Relaxed structures from a DFT study of Co on Ti's site in SrTiO3 (I4/mcm)

They can include metastable forms, forms that only their symmetry keeps from distorting, and reference structures, such as a clean host or a free molecule. Many lattices were held, and may come from another functional. Learned potentials proposed many of the starting structures, and made any amorphous part.

A supercell with the defect (1 Co, 78 O, 26 Sr and 25 Ti atoms, charge -2, net moment 3 μB), relaxed in HSE06:
130
Lattice="11.0356 -5.5178 0 8.2767 8.2767 3.913 -2.7588 2.759 11.7386" pbc="T T T"
Co -0.001 0.001 0.001
O 8.279 -2.728 1.948
O 11.014 -0.005 1.95
Sr 11.044 -2.782 1.95
Sr 2.757 -0.001 1.954
O 5.477 -0.002 1.961
Sr 8.279 -0.006 1.965
O 2.788 2.791 1.966
Sr 5.524 2.762 1.957
O 9.546 -4.24 3.938
Ti 8.274 -2.76 3.945
O 4.232 -1.488 3.941
O 9.756 -1.485 3.915
O 6.98 -1.281 3.902
O 12.506 -1.291 3.905
Ti 5.522 0.014 3.919
Ti 11.024 0.01 3.918
O 15.048 1.239 3.924
O 4.02 1.263 3.92
O 9.545 1.252 3.925
O 1.275 1.469 3.919
O 6.789 1.465 3.893
O 12.306 1.474 3.879
Ti 2.783 2.788 3.911
Ti 8.278 2.784 3.906
Ti 13.773 2.785 3.909
O 9.772 3.991 3.947
O 15.273 4.031 3.928
O 7 4.209 3.913
O 12.542 4.211 3.913
Ti 5.525 5.579 3.904
Ti 10.999 5.555 3.89
O 9.598 6.71 3.925
O 6.72 6.94 3.898
O 4.223 3.999 3.956
O 8.252 -2.755 5.832
Sr 11.033 -2.755 5.866
Sr 2.758 0.007 5.866
O 5.525 0.025 5.864
Sr 8.265 -0.001 5.876
O 11.067 0.015 5.856
Sr 13.792 0.006 5.87
O 2.725 2.748 5.884
O 8.25 2.74 5.876
O 13.786 2.735 5.868
Sr 5.526 2.769 5.871
Sr 11.038 2.761 5.872
Sr 16.575 2.771 5.86
O 5.529 5.504 5.893
O 11.076 5.506 5.891
Sr 13.798 5.523 5.87
Sr 8.274 5.551 5.853
O 8.248 8.252 5.966
O 6.793 -1.456 7.808
O 9.573 -1.263 7.77
Ti 5.513 -0.006 7.839
Ti 11.022 -0.014 7.833
O 12.521 1.287 7.832
O 4.227 1.489 7.814
O 9.755 1.482 7.812
O 15.277 1.472 7.822
Ti 2.767 2.765 7.822
Ti 8.277 2.76 7.823
Ti 13.787 2.756 7.824
O 1.276 4.045 7.835
O 6.798 4.036 7.844
O 12.325 4.029 7.842
O 4.031 4.231 7.824
O 9.559 4.23 7.804
O 15.077 4.233 7.786
Ti 5.531 5.535 7.815
Ti 11.039 5.527 7.81
O 9.76 6.974 7.847
Ti 8.29 8.299 7.778
Ti 8.262 -2.778 7.875
O 1.475 1.284 7.87
O 6.994 1.288 7.853
O 6.98 6.78 7.886
O 8.305 -2.734 9.688
Sr 2.756 -0.002 9.782
O 5.476 0.011 9.766
Sr 8.279 -0.032 9.798
O 11.023 0.014 9.764
Sr -0.023 2.75 9.792
O 2.767 2.782 9.79
Sr 5.516 2.758 9.779
O 8.303 2.778 9.782
Sr 11.028 2.75 9.78
O 13.827 2.769 9.774
Sr 2.76 5.514 9.781
O 5.485 5.502 9.802
Sr 8.288 5.519 9.776
O 11.027 5.492 9.794
Sr 13.796 5.512 9.785
Sr 5.519 8.276 9.786
O 8.301 8.272 9.823
O 6.954 -1.192 11.73
Ti 11.027 -0.059 11.743
O 4.01 1.306 11.743
O 9.553 1.308 11.744
O 1.279 1.486 11.727
O 6.78 1.526 11.709
O 12.33 1.519 11.702
Ti 2.782 2.737 11.738
Ti 8.276 2.737 11.74
Ti 13.768 2.733 11.736
O 15.277 4.049 11.736
O 1.505 4.279 11.733
O 7.007 4.264 11.732
O 12.533 4.254 11.737
Ti 5.529 5.512 11.729
Ti 11.03 5.508 11.729
O 6.796 7.001 11.741
O 12.32 7.005 11.715
Ti 8.28 8.282 11.706
O 7.006 9.756 11.716
O 9.833 -1.422 11.758
Ti 5.555 -0.033 11.759
O 4.246 4.043 11.777
O 9.763 4.053 11.764
O 4.047 6.809 11.753
O 9.573 6.798 11.753
O 13.765 2.728 13.692
Sr 11.029 2.758 13.693
O 5.539 5.522 13.708
Sr 8.274 5.526 13.686
O 11.075 5.52 13.697
Sr 13.797 5.522 13.698
O 8.273 8.244 13.708
Sr 5.507 8.303 13.7
